Calculated properties

Within HSE06-D3(BJ)//r²SCAN+rVV10, the reaction O-Mg(C5H5)* + NH3 → O-Mg(NH2)* + CpH (co-reactant's ligand exchange; following O-H* + MgCp2 → O-Mg(C5H5)* + CpH; the grafted Mg is bonded to one O and one OH of the surface) on OH-terminated α-cristobalite SiO2(101), 4.9 single SiOH/nm² (1.63 nm² surface cell) (remark: not checked against measurements; other bonds change too) is found to have a reaction energy (from the separated reactants to the separated products) of -0.56 eV, a reaction energy (from the separated reactants to the adsorbed products, before desorption) of -1.11 eV and a desorption energy of the gaseous product of 0.55 eV.
a shorted capacitor of polar (Pca21) HfO2 (001) between Ta-ended TaC(111) electrodes (8 cation planes thick, rock-salt TaC strained to fit the film, abrupt single-domain model, polarization counted from cubic fluorite, at the interface that the polarization points away from) was studied in r²SCAN+rVV10 (remark: not checked against measurements), where its areal density of contacts from the film's O to the electrode's Ta equals 22.9 per nm², its shortest length of contacts from the film's O to the electrode's Ta equals 2.10 Å, its mean length of contacts from the film's O to the electrode's Ta equals 2.23 Å, its areal density of contacts from the film's Hf to the electrode's Ta equals 25.5 per nm², its shortest length of contacts from the film's Hf to the electrode's Ta equals 3.01 Å and its mean length of contacts from the film's Hf to the electrode's Ta equals 3.51 Å.
C at an interstitial site in alpha-Al2O3 (spin state with total moment 1 μB for defect charge +1 and 0 μB for defect charge 0, metastable form of the defect at charge 0) was studied in r²SCAN + one-dimensional multiphonon theory with HSE06 coupling (remark: one charge is never the lowest (negative U); one vibration describes it poorly; other routes probably dominate; depends on where the coupling is taken; such values missed their lab check badly, and real capture can be far faster), where its direct multiphonon capture cross-section at 300 K (electron capture at charge +1) equals 2.1e-14 cm².
adsorbed CH3CH(CH3)OH on Mo(110) was studied in detailed balance with unit sticking on r²SCAN+rVV10//rev-vdW-DF2 (remark: the same calculation in rev-vdW-DF2 missed its lab check on binding energies), where its log10 of the desorption rate constant in s⁻¹ (200 °C) equals 4.8, its log10 of the desorption rate constant in s⁻¹ (300 °C) equals 6.8 and its log10 of the desorption rate constant in s⁻¹ (400 °C) equals 8.2.